Compound; Symmetry; Method; Result
Sc6Ga2ON; Fm-3m; r2SCAN; field gradient Vzz (N) 0.00 ×10²¹ V/m²
Ba3AlSb3; Cmce; r²SCAN+rVV10; "mean Bader charge (Ba) 1.32 e; mean Bader charge (Al) 1.54 e; mean Bader charge (Sb) -1.83 e"
ordered W0.5Mo0.5F3; R-3; r²SCAN + spin-orbit coupling; "magnetic anisotropy constant -9.60 MJ/m³; magnetic anisotropy energy -3.4 meV per magnetic atom"
Ni2Pt3Ag; P4/mmm; r2SCAN; "shear modulus 72.7 GPa; Young's modulus 195 GPa; Poisson ratio 0.34; density 15.9 g/cm³; hydrostatic bulk modulus 202 GPa; universal anisotropy index 0.46"